DFT results

Calculations on a vacant O site near the interface of SiO2 on 4H-SiC (0001) and (000-1) (3.1 Å into the amorphous SiO2 from interface 1, the Si face, (0001), of 4H-SiC against SiO2, at a site bonded to 2 Si) with HSE06 (remark: one site in one model; a metastable level; this method missed its lab check) yield an ε_vert(+2 → +1) − E_VBM of 4H-SiC of 3.32 eV, a lattice relaxation energy following the vertical +2 → +1 transition of 2.17 eV and a 1D configuration coordinate offset ΔQ, charge states +2/+1 of 3.6 amu^½ Å.
Calculations on a β-Ga2O3(-201) slab in vacuum (10 cation layers, bulk space group C2/m) (indexed on a 12.2 × 3.0 × 5.8 Å cell, bare) with one-shot HSE06 on r2SCAN+rVV10 orbitals and geometries (remark: this method missed its lab check; the k-mesh can miss a band edge) yield an ionisation energy I from bulk E_v (mean of top and bottom faces) of 9.21 eV.
Calculations on single Ir atom on freestanding GaS monolayer with one S vacancy in the top S layer with rev-vdW-DF2 on r2SCAN+rVV10 geometries (remark: the same calculation in r2SCAN+rVV10 missed its lab check; the highest hop lies on one face, not in the crossing) yield a saddle-point energy for permeation relative to the free atom of -2.15 eV and a transition-state energy for passing through the sheet, relative to an adatom on the pristine sheet of 1.50 eV.
With transition-state theory on optB88-vdW//r2SCAN+rVV10 (no better than guessing on published processes), we obtain for the initial uptake of trichloro(cyclopentadienyl)hafnium after the inhibitor bis(dimethylamino)dimethylsilane (100 Pa; a layer with a one-molecule gap in each cell wherever it stays) on clean Ru(0001) compared with amorphous HfO2 with an OH density of 6.7 nm⁻² (precursor at 10 Pa) (remark: r2SCAN+rVV10 missed its lab check on sticking probabilities; first steps on ideal surfaces, not a film's selectivity; one patch of a glass that a learned potential made; the limits are for a further step that takes 1 s or no time; this approach missed its lab check on selectivity; uptake on HfO2 may be too high; uptake on Ru(0001) may be too high) a lower bound on log10 of the ratio of uptake rates, Ru(0001) to HfO2, at 350 °C of -1.9 and an upper limit of log10 of the uptake rate on Ru(0001) over that on HfO2 at 350 °C of 0.2.
Calculations on the reaction O-H* + MoCl5 → O-MoCl4* + HCl on non-crystalline Ta2O5 with 4.7 surface OH groups per square nanometer (1.27 nm² cell, gas at 10 Pa) with transition-state theory on HSE06-D3(BJ)//r2SCAN+rVV10 (remark: r2SCAN+rVV10 missed its lab check on sticking probabilities; a higher saddle may lie on the way; includes a surface proton's move; one patch of a glass that a learned potential made; other bonds change too; the slab has a lower form; with estimated vibrations) yield an Arrhenius E_a of the reaction from the adsorbed state at 250 °C of 0.35 eV and a log10(k/s⁻¹) from the adsorbed state at 250 °C of 10.6.
Calculations on the gas-phase dissociative ionization e⁻ + WF5(NEt2) → WF5 + NEt2⁺ (rearranged) + 2 e⁻ with B2GP-PLYP-D3(BJ)//ωB97X-D3(BJ) (remark: not checked against measurements) yield a 0 K thermochemical threshold energy of 8.46 eV.
Calculations on a surface O atom (bonded to H and Si, and to Hf of the adsorbate; donating an H bond to O; level with the adsorbate-free surface's top heavy atom) beside intact adsorbed HfI4 on (101) face of alpha-cristobalite SiO2 carrying 4.9 hydroxyls per square nanometre as single silanols (coverage 0.61 per nm²) with r2SCAN+rVV10 yield a bonded O–H distance of 0.98 Å, a bonded O–Si distance of 1.68 Å, a r(O_surf–Hf_ads) of 2.28 Å and a H-bond distance between its own H and the accepting O atom of 2.10 Å.
Calculations on gaseous CrOF2 (name: difluorooxochromium) with r2SCAN-D4//ωB97X-D3(BJ) (remark: not checked against measurements; the double hybrid and the other functionals disagree) yield a vertical detachment energy (VDE) of the anion of 2.44 eV.
Calculations on an O atom (bonded to 1 In, 2 Ga and 1 Zn; 3.74 Å from the defect) at an O vacancy holding one H (charge -1; as H on metal; the missing O was bonded to 3 In; nearest metals In at 1.6 Å, In at 2.1 Å, In at 2.2 Å, Ga at 2.9 Å and Ga at 3.5 Å) in amorphous phase of InGaZnO4 (3 K/ps quench) with HSE06 on r2SCAN geometries (remark: such values missed their lab check; a learned potential made the glass; metals trap two of the electrons, and in HSE06 such forms are almost never as stable as charge +1) yield a ¹⁷O C_Q of -2.19 MHz.
Calculations on the reaction Hf(OtBu)4 → C16H35HfO4* + H* (by C-H scission; Hf(OtBu)4 = tetrakis(tert-butoxo)hafnium) at a full inhibitor layer of bis(dimethylamino)dimethylsilane (bound by SiMe2(NMe2)2 → SiC4H12N* + C2H6N*; 1.3 per nm²) on bare W(110) (1.48 nm² cell) with r2SCAN+rVV10 (remark: the inhibitors move aside, over an unknown barrier) yield a d(C–H) of the reacting pair at the TS of 1.56 Å, a d(H–W) of the reacting pair at the TS of 2.20 Å and a d(C–W) of the reacting pair at the TS of 3.59 Å.
Calculations on the band of the Si-H stretch of SiH bonded to three Si (4 modes per cell) at the reacting site before the step Si-H* + RuCp2 → Si-Ru(C5H5)* + CpH on H/Si(100)-(2×1) at 1 ML coverage (one H on each dimerized Si) (1.2 nm² cell) with rev-vdW-DF2 (remark: not checked against measurements) yield a surface-normal component of the infrared intensity per cell of 70 km/mol.
With RPBE//rev-vdW-DF2, we obtain for the reaction Mo(PF3)* → Mo* + PF3* on Si-terminated tetragonal MoSi2(112) (remark: this method puts whole depositions too far uphill) a reaction energy with each species adsorbed separately of 1.43 eV.
With LAK on r2SCAN geometries, we obtain for a Ga atom (bonded to 4 O; 3.47 Å from the defect) at an O vacancy (charge +2; the missing O was bonded to 2 In and 1 Ga; nearest metals In at 2.2 Å, In at 2.2 Å, Ga at 2.3 Å, Ga at 3.5 Å and Ga at 3.5 Å) in amorphous In-Ga oxide (In:Ga = 1:1) (remark: such values missed their lab check; a learned potential made the glass) a nuclear quadrupole coupling constant C_Q of ⁷¹Ga of 10.2 MHz.
With optB88-vdW//rev-vdW-DF2, we obtain for the reaction 8 Mo(s) + (CH3)2NNH2(g) → 2 Mo2C(s) + 2 Mo2N(s) + 4 H2(g) (remark: not checked against measurements) an electronic energy change of the reaction, ΔE of -3.06 eV, a reaction free energy at 200 °C with each gas at 1 bar of -5.60 eV, a reaction free energy at 300 °C with each gas at 1 bar of -5.93 eV and a reaction free energy at 400 °C with each gas at 1 bar of -6.28 eV.
With RPBE//rev-vdW-DF2, we obtain for the reaction AlH3(N(CH3)3)* → AlH3* + N(CH3)3* on Al/Ni-terminated NiAl(110) precovered with 4.3 CO per nm² (0.94 nm² cell) a forward activation barrier from the adsorbed reactant of 0.73 eV and an apparent activation barrier, referenced to the gas-phase reactant of -0.11 eV.
With ωB97M-V//ωB97X-D3(BJ), we obtain for the gas-phase dissociative ionization e⁻ + CH2=CMeCOOMe → CH3C(CH2)CO⁺ + OCH3 + 2 e⁻ (parent molecule: methyl methacrylate) a 0 K thermochemical threshold energy of 10.82 eV.
Calculations on a free-standing 1.32 nm diameter [100] nanowire of Au [Fm-3m] (32 atoms per repeat) with r2SCAN yield a mean change in bond length after relaxation, relative to the as-cut structure of -0.7 % and a largest center-to-center distance between atoms across the nanowire of 11.6 Å.
With ωB97X-D3(BJ), we obtain for the gas-phase reaction HfCpCl3 + cyclo[OSiH2OSiH2OSiH2OSiH2] → Hf(OSiH2OSiH2OSiH2OSiH2Cl)CpCl2 (second reactant: a molecular model of a siloxane ring of four Si; surface modeled: silica) a Hf···Cl distance for the cleaved bond in the product of 5.39 Å, a Mayer bond order of the broken Hf-Cl bond in the product of 0.00, a length of the newly formed Hf–O bond in the product of 1.94 Å, a MBO(Hf–O) for the new bond in the product of 1.01, a length of the newly formed Si–Cl bond in the product of 2.06 Å and a MBO(Si–Cl) for the new bond in the product of 1.10.
With HISS, we obtain for a Ga DB backed by three N atoms near the interface of SiO2 with the polar faces of GaN (0.7 Å into the GaN from interface 1, the Ga face, (0001), of GaN against SiO2, total charge 0, reaction: Ga• + H2 → Ga-H + H) (remark: one path at one site in one model; the released atom ends up bonded, not free; an end point may not be fully relaxed; not checked against measurements) a relative energy of the initial state (zero: separated neutral dangling bond and H2 gas molecule) of 0.03 eV, an energy of the transition state with respect to the neutral dangling bond plus free H2 of 0.94 eV, an E_FS relative to neutral DB + H2(g) of 0.48 eV and an energy of the separated products relative to the separated reactants of 1.10 eV.
Calculations on a free-standing (001) film of 4 cation layers cut from polar orthorhombic (Pca21) ZrO2 (polar axis c, 1×2 cell, with 1 × (O²⁻ added on the positive face and O²⁻ taken off on the negative face) per 53 Å² cell) with r2SCAN+rVV10 (remark: not checked against measurements; it may have no barrier to the lower form; only metastable) yield an interlayer relaxation between cation layers 1 and 2 relative to the bulk (numbered from the positive polar surface) of -4.0 %, an interlayer relaxation between cation layers 2 and 3 relative to the bulk (numbered from the positive polar surface) of -0.3 % and an interlayer relaxation between cation layers 3 and 4 relative to the bulk (numbered from the positive polar surface) of -3.1 %.
Calculations on one Y atom on a free-standing graphene membrane with a H-terminated nanopore made by removing one six-membered ring, with 6 rim atoms bearing one H each (where it lands) with r2SCAN+rVV10 yield an Y Bader charge of 1.16 e, an atomic moment of yttrium by Hirshfeld analysis of 0.90 μ_B, a total spin magnetic moment of 1 μ_B and a nearest-neighbor Y–C distance of 2.45 Å.
With r2SCAN+rVV10, we obtain for a polar o-phase (Pca21) Hf0.5Zr0.5O2 (011) film with 12 layers of metal ions and vacuum on both sides (polar axis c, Hf and Zr in alternate planes, with 3 H2O taken up on each face and 1 × (H⁺ taken off on the positive face and H⁺ added on the negative face) per 37 Å² cell) (remark: not checked against measurements; some molecules are loosely bound and turn easily; sensitive to the arrangement of H; the k-mesh can miss a band edge) an ionization energy at the positive polar face of 6.45 eV, an ionisation potential at the negatively polarised face of 6.42 eV, an electron affinity E_vac − E_C on the side with positive bound polarization charge of 2.05 eV, an E_vac − E_CBM at the negative polar face of 2.02 eV and a calculated band-gap energy (counting any surface states) of 4.40 eV.
Calculations on the gas-phase electron-impact dissociative ionization e + GeOI2 → GeI2⁺ + O + 2e with r2SCAN-D4//ωB97X-D3(BJ) (remark: not checked against measurements) yield a 0 K thermochemical threshold energy of 12.49 eV.
Calculations on the F_O-N_O complex in alpha-Al2O3 [R-3c] (charge 0, atom: F with 4 Al at 1.87 to 2.26 Å, part of the defect) with r2SCAN yield a ground-state partial charge on fluorine from Bader analysis of -0.94 e.
Calculations on dissociative electron capture by gaseous ZrCl2(OH)2 to give ZrCl(OH)2 + Cl⁻ with r2SCAN-D4//ωB97X-D3(BJ) (remark: not checked against measurements) yield a 0 K thermochemical threshold energy of 1.50 eV.
Calculations on InGaZnO4 (R3m) with Si on 25% of the Ga sites (3.1×10²¹ cm⁻³) (crystal with Ga and Zn in separate layers, periodic array of neutral dopants, at the undoped r2SCAN lattice, no spin-orbit coupling) with LAK on r2SCAN geometries (remark: not checked against measurements) yield a Fermi level referenced to the CBM in the charged, jellium-compensated undoped cell with as many conduction electrons of 1.961 eV.
With PBEsol, we obtain for the solute Cd on the (111) surface of Ni [Fm-3m] (unreconstructed, with the B step (close-packed, with a triangular microfacet), on the vicinal (332) surface with terraces 11.3 Å wide, one Cd per 7.3 Å of step, with Cd attached to the step as an adatom) (remark: converged only to about 0.04 eV) a work function minus that of the bare surface of -0.25 eV.
With r2SCAN ΔSCF on r2SCAN+rVV10 geometries, we obtain for a C atom (bonded to 2 H, C and Zn, and to Hf of the surface) of intact adsorbed ZnEt2 on OH-terminated m-HfO2(-111) (terminal OH: 2.3 nm⁻², bridging OH: 2.3 nm⁻²) (coverage 0.76 per nm²) (remark: not checked against measurements) a core-level C 1s binding-energy shift (relative to C bonded to 2 H, C and Zn in gaseous ZnEt2) of -0.78 eV, an initial-state part of the C 1s shift (relative to C bonded to 2 H, C and Zn in gaseous ZnEt2) of 0.60 eV and a final-state (screening) part of the C 1s shift (relative to C bonded to 2 H, C and Zn in gaseous ZnEt2) of -1.38 eV.
Calculations on the gas-phase dissociation AlMe2(CH2Ph) → AlMe2 + CH2Ph with B2GP-PLYP-D3(BJ)//ωB97X-D3(BJ) (remark: not checked against measurements; spin-contaminated) yield a BDE at 0 K of 3.15 eV.
With rev-vdW-DF2, we obtain for Ga occupying a single Al vacancy 5.5 Å below the γ-TiAl(110) surface with Al termination (indices of the four-atom cell) (remark: this method missed its lab check on pure metals) a reaction energy of Ga-for-Al substitution by GaH3 gas, with 3/2 H2(g) and solid Al as by-products of -1.65 eV.
Calculations on Ge_i in zinc-blende SiGe (an ordered alloy, net spin 0 μB at charge +2 and 1 μB at charge +1) with r2SCAN (remark: one charge is never the lowest (negative U); such values missed their lab check) yield an emission bandwidth at 0 K for hole capture by a center of charge +1 of 0.09 eV.
With RPBE//rev-vdW-DF2, we obtain for an adlayer of CO on Ru/Si-terminated CsCl-type RuSi(110) (0.97 nm² cell) (remark: not checked against measurements; a forced packing, past saturation) an average E_ads at 13.4 adsorbates/nm², negative for exothermic adsorption of -0.23 eV and an average E_ads at 14.4 adsorbates/nm², negative for exothermic adsorption of -0.03 eV.